Calculations on tin replacing germanium (Sn_{Ge}) in orthorhombic Cu2GeS2Se in Imm2 (1 in 5) with r2SCAN meta-GGA yield a mean density of states in a window of roughly ±0.4 eV centred on E_F of 0.082 states/eV per atom.